| Formula | Symmetry | System | Method | Result |
|---|---|---|---|---|
| orthorhombic BaIrIn2 | Cmcm | external pressure of 1 GPa | r²SCAN | longest Ir bond length in the first coordination shell 3.457 Å; relative volume change -2.113 % |
| orthorhombic Nb5Ir7 | Pmm2 | (001) biaxial strain, ε = +3.6% | r²SCAN | longest Ir bond length in the first coordination shell 3.080 Å; strain component in the direction normal to (001) -3.800 % |